Computed values

With r2SCAN+U+rVV10, we obtain for Fe(OH)Cl (P21/c) a formation energy of -1.31 eV per atom. Calculations on the Bi_Pb defect in Ti₃Pb₂O₈ (C2/m, No. 12) with r2SCAN+rVV10 with HSE06 band edges (remark: further charges may be stable) yield a unpaired electrons (charge +1) of 0.00, a unpaired electrons (charge 0) of 1 and a unpaired electrons (charge -1) of 0.00. With HSE06, we obtain for N on O's site in NaI3O8 (P-4) (site 4h at 0.09 0.73 0.14) (remark: further charges may be stable) a transition level above valence band (+3/+2) of 1.44 eV, a transition level below conduction band (+3/+2) of 3.21 eV, a transition level above valence band (+2/-1) of 1.97 eV and a transition level below conduction band (+2/-1) of 2.68 eV. With r2SCAN+rVV10 with HSE06 band edges, we obtain for the F_Te defect in rock-salt strontium telluride (in the growth that favours it most) (remark: further charges may be stable) a formation energy with Fermi level in mid gap of 0.43 eV. With HSE06, we obtain for P on Si's site next to Si on N's site in beta-Si3N4 (P63/m) (remark: P_Si–Si_N(-1) can rearrange into a lower defect; P_Si–Si_N can rearrange into a lower defect) a binding energy (positive if they attract) (Fermi level at mid-gap) of 2.48 eV. Calculations on La_Hf–Nb_Hf in monoclinic hafnium oxide with PBE0 yield a transition level above valence band (+2/+1) of 0.60 eV, a transition level above valence band (+1/0) of 0.98 eV, a transition level above valence band (0/-1) of 4.38 eV and a transition level above valence band (-1/-2) of 5.15 eV. Calculations on Mg_Si–Naᵢ in alpha-quartz silica (P3₂21, No. 154) with HSE06 yield a binding energy (positive if they attract) (Fermi level at mid-gap) of 2.41 eV. Calculations on the V_Se defect in Ga₂SiSe (I-42d, No. 122) with r2SCAN with HSE06 band edges (remark: further charges may be stable) yield a transition level above valence band (+2/0) of 0.53 eV, a transition level below conduction band (+2/0) of 1.22 eV, a transition level above valence band (0/-2) of 1.17 eV and a transition level below conduction band (0/-2) of 0.59 eV.